DFT results

## InGaZnO$_{4}$ (amorphous, quench rate = 3 K/ps), O atom (bonded to 3 In and 1 Ga; 2.76 Å from the defect) at interstitial H (charge -1; as H on metal; nearest metals Zn at 1.7 Å, In at 2.0 Å, Ga at 2.4 Å, Zn at 3.0 Å and Ga at 3.1 Å)
r2SCAN results
remark: such values missed their lab check; a learned potential made the glass; usually not the lowest form at this charge
¹⁷O C_Q: -2.44 MHz
η$_{Q}$: 0.73

## SiO$_{2}$(0001) α-quartz slab, initially clean with siloxane termination, following replacement of oxygen by fluorine (4.9 O nm⁻², 2 F for each), removal of one surface atom as SiF4(g), 1.44 nm² slab cell
RPBE//r2SCAN+rVV10 results
remark: not checked against measurements; a rebuilt layer, which a real surface needn't reach; an upper bound
lowest removal energy found among the sites, with any ligands supplied by the surface: 4.76 eV

## a-InGaZnO (In:Ga:Zn = 2:2:1), H atom (of a hydroxyl; nearest O at 0.977 and 2.03 Å; its O has Zn at 2.09 Å (which has 4 O), In at 2.16 Å (6 O), Zn at 2.18 Å (6 O)) at interstitial H (charge +1; as a hydroxyl; nearest metals Zn at 2.4 Å, Zn at 2.6 Å, In at 2.7 Å, In at 2.7 Å and In at 2.8 Å)
LAK on r2SCAN geometries results
remark: such values missed their lab check, which had only other elements; a learned potential made the glass
nuclear quadrupole coupling constant C_Q of ²H: 0.261 MHz
η$_{Q}$: 0.03

## the gas-phase reaction Hf(CH3O)(MeCp)2(CH3) + SiH3OH → Hf(OSiH3)(CH3O)(MeCp)(CH3) + MeCpH, second reactant: a molecular model of a lone silanol, in its smallest model; surface modeled: silica; MeCpH: 1-methylcyclopentadiene
transition-state theory with Eckart tunneling on PBE0-D3(BJ)//ωB97X-D3(BJ) results
remark: not checked against measurements
log10 k at 100 °C (high-pressure limit, k in cm³ molecule⁻¹ s⁻¹): -21.5
log10 k at 200 °C (high-pressure limit, k in cm³ molecule⁻¹ s⁻¹): -20.3
log10 k at 300 °C (high-pressure limit, k in cm³ molecule⁻¹ s⁻¹): -19.5
log10 k at 400 °C (high-pressure limit, k in cm³ molecule⁻¹ s⁻¹): -18.9

## pair of neutral Ag and Sb atoms in vacuum, lowest-lying state found, taken as positive with the positive pole at Sb
scalar-relativistic r2SCAN results
dipole moment μ at an interatomic distance of 2.4 Å: -2.10 D

## NF$_{3}$ adsorbed on bare Ti-terminated TiN(111), coverage 1.08 per nm², reacted: split into N (on Ti) and 3 × F (on Ti), 3 F-N bonds opened
rev-vdW-DF2 results
remark: the same calculation in r2SCAN+rVV10 missed its lab check; other products may be lower
ΔE$_{ads}$, reactive, from the gas phase (exothermic < 0): -17.06 eV

## wurtzite ZnO (P63mc), vacancy of Zn next to interstitial H, charge -1, Cs symmetry, local vibrational mode: the highest of 5 found about its light atoms, mainly a stretch of O-H
r2SCAN results
remark: further local modes may be missing
ν$_{anh}$(0→1) of the uncoupled mode: 3290 cm-1
first-overtone band position including anharmonicity: 6379 cm-1
anharmonic fundamental frequency with H replaced by D: 2435 cm-1
frequency ratio r = ω_H/ω$_{D}$ including anharmonicity: 1.351
relative frequency shift due to anharmonicity Δν$_{anh}$/ν$_{harm}$: -5.5 %

## wet-etch step in which aqueous F⁻ breaks the Ge-Si bond of the SiGe cluster model Ge(SiH$_{3}$)(OH)$_{2}$-SiH$_{3}$, no further explicit waters, etchant at 1 mol/L, associative path
ωB97M-V/SMD//B3LYP-D4 results
remark: this method missed its lab check; with so few waters the separated reactants lie too high, so the etchant seems too reactive
electronic energy of the post-reaction complex with respect to the separated reactants: -48.5 kJ mol⁻¹

## interstitial Ag solute atom in amorphous Si:H with c_H = 10 at.%, defect charge 0, ensemble average over cells
r2SCAN results
remark: not checked against measurements; a learned potential made the glass; charge or spin leaves the guest in some cells; a saddle is unconfirmed
migration energy barrier to a distance of 10 Å, referenced to the lowest site: 1.40 eV

## vertical stack of monolayer Bi$_{2}$Se$_{3}$ (top) and polar monolayer α-In$_{2}$Se$_{3}$ (bottom), cells: 1×1 on 1×1, polar layer: strained to match, dipole toward Bi$_{2}$Se$_{3}$, fourfold side at the interface
HSE06 on r2SCAN+rVV10 geometries results
remark: not checked against measurements
calculated E$_{g}$: 0.78 eV

## Al(N(CH$_{3}$)$_{2}$)2* + TiBr$_{4}$* → Al(N(CH$_{3}$)$_{2}$)2Br* + TiBr$_{3}$* on the Al-terminated Al$_{3}$Ti(110) surface
rev-vdW-DF2 results
transition-state Ti–Br bond length for the bond being broken: 2.73 Å
Al-Br separation at the saddle point for the nascent bond: 3.07 Å
imaginary frequency of the transition state (magnitude, rigid slab): 39 cm-1
net Bader charge on the adsorbate in the activated complex: -2.18 e
ZPVE correction to the forward barrier height: 0.01 eV

## the gas-phase dissociative ionization e⁻ + SiH3(Me-amd) → SiH3 + Me-amd⁺ (rearranged) + 2 e⁻, Me-amd: N,N'-dimethylacetamidinato
CCSD(T)//ωB97X-D3(BJ) results
remark: not checked against measurements
thermodynamic threshold energy at 0 K: 12.17 eV

## gas-phase dissociative ionization e⁻ + nPrOH → C2H5⁺ + CH2OH + 2 e⁻, parent molecule: 1-propanol
ωB97M-V//ωB97X-D3(BJ) results
thermodynamic threshold energy at 0 K: 11.60 eV

## COS on θ = 0.25 ML O (fcc hollows, 2×2) on Ir(111), undissociated, 0.98 molecules/nm²
r2SCAN+rVV10 results
remark: at best metastable, as a reacted form is lower in r2SCAN+rVV10
surface distortion energy: 0.24 eV
E$_{def}$(adsorbate): 2.12 eV
E$_{int}$ between the deformed adsorbate and surface: -3.51 eV
non-local van der Waals contribution to the adsorption energy: -0.38 eV
ZPE change on adsorption: 0.01 eV
highest harmonic wavenumber of the adsorbate: 1763 cm-1

## Ru (No. 194), (40$\bar{4}$1) face, vicinal, unreconstructed, terrace plane: (10$\bar{1}$0), terrace termination: short d$_{12}$, edge termination: 2nd lowest PBEsol energy, min. CN: 6 (Ru)
RPBE on rescaled PBEsol geometries results
remark: not checked against measurements
surface energy σ: 2.89 J/m²

## single Mn atom on freestanding pristine monolayer GaSe, in its most strongly bound position
r2SCAN+rVV10 results
perpendicular distance from the mid-plane of the sheet: 0.00 Å
Bader charge of Mn: 0.35 e
Hirshfeld spin moment of Mn: 2.99 μ_B
net spin moment: 3 μ_B
r$_{min}$(Mn–Ga): 2.47 Å